PET-OMat-S (machine-learned potential) gives tetragonal Sr3Tl (space group P4/mmm, No. 123) (remark: without LO-TO splitting) a maximum zone-center phonon frequency (no LO-TO splitting) of 95 cm^-1.
SevenNet-0 (machine-learned potential) predicts that CsScZnF6 (space group P312) (remark: without LO-TO splitting) has a maximum zone-center phonon frequency (no LO-TO splitting) of 465 cm^-1.
MACE-MPA-0 (machine-learned potential) gives hexagonal TiVAs (space group P-62m, No. 189) (remark: without LO-TO splitting) a maximum zone-center phonon frequency (no LO-TO splitting) of 323 cm^-1.
MACE-MPA-0 (machine-learned potential) predicts that orthorhombic TiCo3CuAl (space group Amm2, No. 38) (remark: without LO-TO splitting) has a maximum zone-center phonon frequency (no LO-TO splitting) of 340 cm^-1.
PET-OMat-S (machine-learned potential) gives tetragonal LaPtPb2Si (space group I4mm, No. 107) (remark: without LO-TO splitting) a maximum zone-center phonon frequency (no LO-TO splitting) of 377 cm^-1.
BEEF-vdW predicts that cubic PbIn2O4 (space group Fd-3m, No. 227) (remark: without LO-TO splitting) has a maximum zone-center phonon frequency (no LO-TO splitting) of 533 cm^-1.
MACE-MPA-0 (machine-learned potential) gives orthorhombic Pt2Cu7 (space group Immm, No. 71) (remark: without LO-TO splitting) a maximum zone-center phonon frequency (no LO-TO splitting) of 219 cm^-1.
SevenNet-0 (machine-learned potential) gives rhombohedral Mg2LuWO6 (space group R3, No. 146) (remark: without LO-TO splitting) a maximum zone-center phonon frequency (no LO-TO splitting) of 709 cm^-1.